DFT results

At the r2SCAN+rVV10 level, benzotriazole adsorbed on bare anatase TiO2(101) (adsorbed as the whole molecule, 0.86 per square nanometre) shows a d_min(N_ads-Ti_surf) of 2.28 Å, a N-H(ads)···O hydrogen bond length (shortest, H···O) of 1.70 Å, a maximum change in N–H bond length upon adsorption of 0.031 Å, a largest N-N bond length change, adsorbed minus free molecule of -0.014 Å and a maximum change in C–N bond length upon adsorption of -0.011 Å.

According to rev-vdW-DF2, NO on bare TiN(111) (Ti termination) (adsorbed as the whole molecule, 1.08 per square nanometre) has a d_min(N_ads-Ti_surf) of 1.93 Å.

According to rev-vdW-DF2, pyridine adsorbed on bare C54-TiSi2(001) (adsorbed as the whole molecule, 0.64 per square nanometre) (remark: the thin slab distorts; the surface is metastable, as it has a lower form) has a d_min(N_ads-Ti_surf) of 2.28 Å.

According to r2SCAN+rVV10, NH3 adsorbed on bare tetragonal SrTiO3(001), TiO2-ended (coverage 0.83 per nm², intact) (remark: the real surface's reconstruction is left out) has a d_min(N_ads-Ti_surf) of 2.21 Å and a maximum change in N–H bond length upon adsorption of 0.001 Å.

According to rev-vdW-DF2, N2O adsorbed on bare Ti(0001) (coverage 0.84 per nm², intact) (remark: the program warned about an electronic state; at best metastable, as a reacted form is lower in r2SCAN+rVV10) has a d_min(N_ads-Ti_surf) of 1.95 Å.

At the rev-vdW-DF2 level, SiHN(CH3)2/TiSi(210) (Si termination, lattice parameters b < c < a) shows a d_min(N–Ti), adsorbate N to surface Ti of 2.22 Å, a nearest-neighbor distance from adsorbate Si to surface Si of 2.43 Å, a d_min(Si–Ti), adsorbate Si to surface Ti of 2.53 Å, a C-N bond length of the adsorbed species of 1.48 Å, a N-Si bond length of the adsorbed species of 1.86 Å and a Si-H bond length of the adsorbed species of 1.51 Å.